Computed values

When glide on (110) with slip vector 1/2[1-10] in cubic titanium monocarbide in #225 (εxx = εyy = +2%, with x and y in the plane) is calculated with RPBE on r2SCAN geometries (remark: not checked against measurements), the unstable stacking fault energy γ_usf with relaxation only normal to the slip plane is 1985 mJ/m².

We ran DFT-r2SCAN on the 28 In atoms in amorphous oxide with a metal composition of In:Ga:Zn = 2:2:1 (quenched sample no. 5, free of defects) (remark: such values missed their lab check, which had only other elements; a learned potential made the glass) and found that its average magnitude of the ¹¹⁵In quadrupole coupling constant C_Q over all In atoms is 191 MHz, its mean absolute value of C_Q (e²qQ/h) for ¹¹⁵In in the 16 InO5 polyhedra is 210 MHz and its mean absolute value of C_Q (e²qQ/h) for ¹¹⁵In in the 12 InO6 polyhedra is 164 MHz.

We ran r2SCAN on r2SCAN+rVV10 geometries on a C atom (bonded to 3 H and C; one of 3 alike) of intact adsorbed tBuCOOH on Ru(0001), with a quarter layer of O in hcp hollows (2×2) (coverage 0.99 per nm²) (remark: the hole is probably overscreened in this small cell; a charge-transfer final state, so the main line may lie higher) and found that its Q_Bader of C (final state, incl. core-hole charge) is -1.13 e and its increase in the adsorbate's Bader electron population with the core hole (an overestimate of the charge transfer) is 0.46.

We ran DFT-r2SCAN on interstitial H in CuAl2 in I4/mcm (θ phase structure, 96-site supercell) and found that its greatest principal value of the double-force tensor is 8.7 eV.

When the V_Au–O complex in cubic purple gold in #225 (nearest neighbors of O: 3 Al) is calculated with DFT-r2SCAN, the partial charge on oxygen from Bader analysis is -1.78 e and the O Bader volume is 15.8 Å3.

We ran rev-vdW-DF2 on CH3O adsorbed on Mo(110) with an F precoverage of 7.1 nm⁻² (1.12 nm² of surface per periodic cell) (remark: this method missed its lab check on clean surfaces) and found that its energy of formation from CH4(g), H2O(g) and H2(g) is -0.40 eV and its change in adsorbate binding energy from the clean surface (positive = weakened, negative = strengthened) is 0.13 eV.

We ran rev-vdW-DF2//r2SCAN+rVV10 on the reaction [C5H7O2]* + HfCp2Me2 → Me* + [C5H7O2]Hf(C5H5)2Me (HfCp2Me2 = bis(cyclopentadienyl)dimethylhafnium) at a full inhibitor layer of acetylacetone (enol) (bound by Hacac + NH2* → C5H7O2* + NH3; 3.4 per nm²) on a-Si3N4 slab terminated by NH2 (4.3 nm⁻²) and NH (4.3 nm⁻²) (cell footprint 1.16 nm²) (remark: not checked against measurements; from a constrained structure, not a true saddle; its edge-sharing tetrahedra may be unusually reactive; one patch of a glass that a learned potential made; the slab has a lower form) and found that its transition-state energy referenced to the reactants at infinite separation is 4.51 eV and its activation energy from the adsorbed state is 5.17 eV.

We ran r2SCAN+rVV10 on Ca-doped polar orthorhombic HfO2 (Pca2₁) with Ca on 6.25% of cation sites and charge-compensating vacancies on 3.12% of O sites ((111) layer strained biaxially by 0%, random alloy modelled by a single Hf30Ca2O62 SQS, no domain walls, long axis as 1 and polarization direction as 3, fluorite taken as the nonpolar reference) (remark: not checked against measurements) and found that its d33,f along the film normal is -1.78 pm/V.

When Zr on Si's site in 3C-SiC in F-43m (neutral, 1e20 defects/cm³) is calculated with PBEsol (partly with r2SCAN force constants) + T-matrix and Boltzmann transport (remark: the same calculation in r2SCAN missed its lab check; may not be converged in the phonon mesh; from a small supercell, whose images affect the defect strongly), the lattice thermal conductivity κL at 200 K is 260 W m⁻¹ K⁻¹, the lattice thermal conductivity κL at 400 K is 153 W m⁻¹ K⁻¹ and the lattice thermal conductivity κL at 600 K is 109 W m⁻¹ K⁻¹.

When the gas-phase reaction Nb(NEtMe)5 → Nb(NHMe)(NEtMe)4 + C2H4 is calculated with ωB97M(2)//PBE0-D3(BJ) (remark: not checked against measurements), the ΔH_rxn at 298 K is 76.0 kJ/mol.

We ran harmonic transition-state theory on optB88-vdW//rev-vdW-DF2 on the reaction N(CH3)3* → CH3N(CH2)CH3* + H* on W(110) (remark: the same calculation in rev-vdW-DF2 missed its lab check on barriers) and found that its base-10 logarithm of the forward reaction rate constant in s⁻¹ at 200 °C is 7.0, its base-10 logarithm of the forward reaction rate constant in s⁻¹ at 300 °C is 8.0, its base-10 logarithm of the forward reaction rate constant in s⁻¹ at 400 °C is 8.6, its 300 °C reverse rate constant per site at unit coverages, log10(k/s⁻¹) is 0.9 and its log10 of the reaction probability per incident gas molecule at 300 °C is 0.0.

We ran PBEsol ΔSCF on HSE06 geometries on an N atom (bonded to 3 Si at 1.72 to 1.75 Å; 0.0 Å from the defect's centre; 0.2 Å into the Si from the interface) at an N dangling bond (backed by two Si) (charge 0; spin moment 1 μB; 0.2 Å into the Si from the interface) in a stack of nitrided SiO2 on Si(110) (remark: atoms' shifts narrowly missed their lab check; one small model of the interface; the defect has rebonded away from its first site) and found that its initial-state component of the N 1s CLS vs. the same atom in the defect-free cell is 0.62 eV and its final-state (screening) contribution to the N 1s binding energy shift relative to the same atom in the defect-free structure is -0.54 eV.

When gaseous Ru(O)H2 (name: dihydridooxoruthenium) is calculated with B2GP-PLYP-D3(BJ)//ωB97X-D3(BJ) (remark: the singlet is spin-contaminated, so the true gap is probably about twice this), the Eel(S = 0) − Eel(S = 1) is 0.25 eV.

We ran HSE06 on r2SCAN+rVV10 geometries on (Zn, Si)-codoped w-AlN with Zn on 4.17% and Si on 4.17% of cation sites (zero stress, one Al44Zn2Si2N48 SQS supercell, coherent switching path through the planar layered-hexagonal structure) and found that its theoretical band-gap energy (at the transition state) is 4.49 eV.

When the V_Ni–S complex in orthorhombic nickel monosilicide in #62 is calculated with r2SCAN+rVV10 on rescaled r2SCAN geometries (remark: not checked against measurements), the log₁₀ cv for 50% S trapping at 100 °C (cv in vacancies per host atom) is -28.8, the log₁₀ cv for 50% S trapping at 400 °C (cv in vacancies per host atom) is -16.1 and the log₁₀ cv for 50% S trapping at 800 °C (cv in vacancies per host atom) is -10.2.

When an In atom (neighbours O at 1.99, 2.06, 2.14, 2.14 and 2.51 Å; nearest metal In at 3.13 Å; 2.62 Å from the defect) at interstitial H (charge 0; as H on metal; nearest metals Zn at 1.7 Å, In at 2.6 Å, In at 2.8 Å, In at 3.0 Å and Ga at 3.2 Å) in underdense amorphous InGaZnO4 of density 4.75 g/cm³ is calculated with DFT-r2SCAN (remark: a learned potential made the glass; the structure isn't a minimum in HSE06; this method's Ga and In couplings were 30 to 70% too small in two measured radicals; the isotropic part lacks core polarization; this form is never the stable one in HSE06), the isotropic hyperfine constant A_iso of ¹¹⁵In is -99.0 MHz, the smallest-magnitude principal value of the ¹¹⁵In hyperfine tensor is -97.0 MHz, the second-strongest principal hyperfine coupling to the indium-115 nucleus is -99.0 MHz and the principal value of A(¹¹⁵In) with the largest magnitude is -102 MHz.

When a free-standing (110) slab of monoclinic (P21/c) HfO2 with 8 cation layers (38 Å² surface cell, 5 H2O added to each of the top and bottom faces) is calculated with r2SCAN+rVV10 (remark: not checked against measurements), the ⟨q_Bader⟩ of cations in cation layer 1 (surface layer = 1, average of both faces) is 2.67 e, the ⟨q_Bader⟩ of cations in cation layer 2 (surface layer = 1, average of both faces) is 2.66 e, the ⟨q_Bader⟩ of cations in cation layer 3 (surface layer = 1, average of both faces) is 2.66 e and the ⟨q_Bader⟩ of cations in cation layer 4 (surface layer = 1, average of both faces) is 2.66 e.

When an added N atom (bonded to 4 Al at 1.80 to 1.99 Å; 5.3 Å into the amorphous Al2O3 from the interface) at an O vacancy with added N (charge -1; 5.3 Å into the amorphous Al2O3 from the interface) in a stack of amorphous In3GaZn2O8 capped with amorphous Al2O3 is calculated with HSE06 ΔSCF (remark: atoms' shifts narrowly missed their lab check; one small model of the interface), the N 1s binding energy relative to the valence band maximum of amorphous In3GaZn2O8, calibrated to one measured peak is 392.78 eV.

We ran harmonic transition-state theory on r2SCAN+rVV10//rev-vdW-DF2 on the surface reaction Al(Me-amd)(C2H5)(ads) → Al(Me-amd)(ads) + C2H5(ads) on Al3Sc(111) (Al/Sc termination) (Me-amd: N,N'-dimethylacetamidinate) (remark: the same calculation in rev-vdW-DF2 missed its lab check on barriers) and found that its base-10 logarithm of the forward reaction rate constant in s⁻¹ at 200 °C is 2.1, its base-10 logarithm of the forward reaction rate constant in s⁻¹ at 300 °C is 4.0, its base-10 logarithm of the forward reaction rate constant in s⁻¹ at 400 °C is 5.3 and its 300 °C reverse rate constant per site at unit coverages, log10(k/s⁻¹) is 6.8.

We ran r2SCAN with semicore states on an In atom (bonded to 6 O at 2.11 to 2.24 Å) in amorphous In-Ga-O with In:Ga = 1:1 (quenched sample no. 2, free of defects) (remark: such values missed their lab check, which had only other elements; a learned potential made the glass) and found that its ¹¹⁵In C_Q is -110 MHz.

We ran DFT-r2SCAN on a freestanding (110) thin film (t = 1.74 nm) of cubic elemental silver in #225 (12-atomic-layer-thick film) (remark: this method missed its lab check on elements' work functions) and found that its WF is 4.15 eV.

When an O atom (neighbours Ga at 1.84 Å (which has 4 O), Zn at 2.09 Å (4 O), In at 2.23 Å (6 O), In at 2.30 Å (6 O)) in amorphous oxide with a metal composition of In:Ga:Zn = 2:1:2 (quenched, defect-free, sample ID 4, 1 eV broadening applied, energy calibrant: measured ZnO peak) is calculated with LAK with a full core hole on r2SCAN geometries (remark: not checked against measurements; a learned potential made the glass), the O K-edge absorption cross section at the 1st of 4 peaks is 1.06 Mb, the O K-edge absorption cross section at the 2nd of 4 peaks is 0.76 Mb, the peak absorption cross section σ_peak at the oxygen K edge (3rd peak out of 4) is 0.58 Mb and the O K-edge absorption cross section at the 4th of 4 peaks is 0.43 Mb.

We ran PBEsol on r2SCAN+rVV10 geometries on (001)-oriented polar orthorhombic HfO2 (space group Pca2_1) between short-circuited carbon-terminated TaC(111) electrodes (8 cation planes thick, rock-salt TaC strained to fit the film, single domain, polarization counted from cubic fluorite) (remark: the same calculation in r2SCAN+rVV10 missed its lab check; an electrode reconstructed; an interface reacted; includes any change in the interface's bonding) and found that its ferroelectric modulation of the electron barrier height (polarisation away from minus towards the electrode) is -0.41 eV.

We ran LAK on r2SCAN geometries on an O atom (bonded to 3 In and 1 Zn; 3.58 Å from the defect) at an O vacancy holding one H (charge -1; as H on metal; the missing O was bonded to 2 In and 1 Ga; nearest metals Ga at 2.0 Å, In at 2.7 Å, In at 3.0 Å, In at 3.1 Å and In at 3.4 Å) in amorphous In-Ga-Zn oxide (In:Ga:Zn = 10:1:1) (remark: such values missed their lab check; a learned potential made the glass; it may ionize in a larger cell; metals trap two of the electrons, and in HSE06 such forms are almost never as stable as charge +1; includes a lasting rearrangement of the glass) and found that its ¹⁷O C_Q is 3.24 MHz.